Crystal	Symmetry	Theory	Remark	Sc$_{4}$As$_{3}$S–Sc$_{4}$P$_{3}$S mixing energy (Cmmm endmembers as reference) [meV per atom]
Sc4AsP2S	Cmmm	HSE06 hybrid DFT	doubtful: it includes the strain energy of another functional's geometry	8.993